1. the reaction 1/2 [NiCl2]2(g) + 5 SiH2Cl2(g) → NiSi(s) + 4 SiHCl3(g) + 3 H2(g): rev-vdW-DF2 (remark: this method missed its lab check, putting depositions too far uphill) reaction energy (electronic) -3.82 eV, Gibbs free energy of reaction at 200 °C and 1 bar partial pressure of each gas -4.24 eV, Gibbs free energy of reaction at 300 °C and 1 bar partial pressure of each gas -4.30 eV, Gibbs free energy of reaction at 400 °C and 1 bar partial pressure of each gas -4.37 eV